{"compound": "Ge(100)-(2×1), with one H on each dimer atom", "system": "etch step (*Ge)Ge(OH)3 + HF(g) → *GeH + GeF(OH)3(g) (HF breaking the last Ge-Ge back bond; once the site has reacted with 2 H2O), 1.28 nm² cell", "method": "HSE06-D3(BJ)//r²SCAN+rVV10 with a ωB97M-V cluster correction", "remark": "r2SCAN+rVV10 missed its lab check on barriers", "activation barrier (from the adsorbed state) [eV]": 2.12, "transition-state energy (relative to the separated reactants) [eV]": 1.61}
{"compound": "α-cristobalite SiO2(101) with 4.9 single silanols per nm²", "system": "reaction O-Fe(iPr-amd)* + H2 → O-FeH* + HiPr-amd (co-reactant's ligand exchange; following O-H* + Fe(iPr-amd)2 → O-Fe(iPr-amd)* + HiPr-amd; the grafted Fe is bonded to one O and one OH of the surface; iPr-amd = N,N'-diisopropylacetamidinato), 1.63 nm² cell", "method": "ωB97M-V//r²SCAN+rVV10", "remark": "r2SCAN+rVV10 missed its lab check on barriers; a lower path may exist", "activation barrier (from the adsorbed state) [eV]": 0.83, "transition-state energy (relative to the separated reactants) [eV]": 0.74, "reverse barrier (from the adsorbed products) [eV]": 1.03, "overall barrier (largest rise from any state to a later one, desorption included) [eV]": 1.69}
{"compound": "β-Si3N4(0001) functionalized with 6.0 NH2 and 6.0 NH per square nanometer", "system": "reaction N-H* + BF3 → N-BF2* + HF (first ligand exchange), 1.50 nm² cell", "method": "rev-vdW-DF2//r²SCAN+rVV10", "remark": "r2SCAN+rVV10 missed its lab check on barriers; a lower path may exist", "activation barrier (from the adsorbed state) [eV]": 1.60, "transition-state energy (relative to the separated reactants) [eV]": 0.24, "reverse barrier (from the adsorbed products) [eV]": 0.50}
{"compound": "otherwise H-covered Si(001)-2×1, with its top layer of Ge", "system": "reaction Ga(C2H5)2* → GaH(C2H5)* + C2H4(g) (β-hydride elimination; the group's β H atom goes to the Ga atom that bore the alkyl) at the two atoms of one dimer (Ge-Ga(C2H5)2 and Ge-H), 2.36 nm² cell", "method": "HSE06-D3(BJ)//r²SCAN+rVV10 with a CCSD(T) cluster correction", "remark": "not checked against measurements", "activation barrier [eV]": 1.48, "reverse barrier (from the adsorbed products) [eV]": 0.63, "overall barrier (largest rise from any state to a later one, desorption included) [eV]": 1.48}
{"compound": "Si(111) with one Cl on each top Si atom", "system": "etch step Cl(g) → Cl (on the site's own Si), with the surface's Si-Si and Si-Si (the named bond) parted, and Si-Cl formed (the first reaction of Cl• near the Si-Si back bond of (*Si)2SiCl2; once the site has reacted with 1 Cl2), 1.15 nm² cell", "method": "RPBE//r²SCAN+rVV10", "remark": "r2SCAN+rVV10 missed its lab check on barriers; an adsorbed atom starts beneath the surface; another bond may react more easily; includes the strain of a crowded layer; semilocal DFT tends to lower or remove radicals' barriers", "activation barrier (from the adsorbed state) [eV]": 0.55}
{"compound": "hydroxylated monoclinic HfO2(-111), with 2.3 terminal OH, 2.3 bridging OH and 2.3 H2O per nm²", "system": "reaction O-H* + AlMe3 → O-AlMe2* + CH4 (first ligand exchange), 1.31 nm² cell", "method": "rev-vdW-DF2//r²SCAN+rVV10", "remark": "r2SCAN+rVV10 missed its lab check on barriers; other bonds change too", "activation barrier (from the adsorbed state) [eV]": 0.43}
{"compound": "(0001) surface of α-Al2O3, hydroxylated with 15.3 bridging OH per nm²", "system": "reaction O-H* + O-AlH2(NEtMe2)* → (O)2AlH(NEtMe2)* + H2 (later ligand exchange; following O-H* + AlH3(NEtMe2) → O-AlH2(NEtMe2)* + H2; the grafted Al is bonded to one O and one OH of the surface), 1.37 nm² cell", "method": "rev-vdW-DF2//r²SCAN+rVV10", "remark": "r2SCAN+rVV10 missed its lab check on barriers", "activation barrier [eV]": 0.54}